{"compound": "TaB₂ deposited on CdSe(0001)", "method": "r2SCAN with HSE06 band edges", "remark": "this method failed a lab check: a barrier's change between two contacts on one III–V crystal; this method failed a lab check: a barrier's change between two nitrides or other such compounds on Si or Ge", "Schottky barrier Φn [eV]": -0.447, "Schottky barrier Φp [eV]": 1.86}
{"compound": "Sr on CdSe(000-1)", "method": "DFT (r2SCAN)", "energy per unit interface area [J/m^2]": -3.63}
{"compound": "2D heterostructure HfS₂/ZrS₂", "method": "HSE06 with r2SCAN's spin-orbit shift", "calculated bandgap of ZrS₂ [eV]": 1.98, "calculated bandgap of HfS₂ [eV]": 2.01}
{"compound": "Hf₃AlN(001)/hexagonal GaN(0001)A stack, coincidence cell 3", "method": "r2SCAN+rVV10", "remark": "this method failed a lab check: work of separation", "ideal work of separation [J/m^2]": 3.89}